Computed values

[PBE] CdTiCl₆, Hf substituting for Ti (Hf_Ti) in a sheet, 1 of 4 replaced: substitution energy E_sub = -1.50 eV
[PBEsol] TaNbCo4 (space group F-43m), Ni substituting for Co, 1 in 16: substitution energy E_sub = -0.01 eV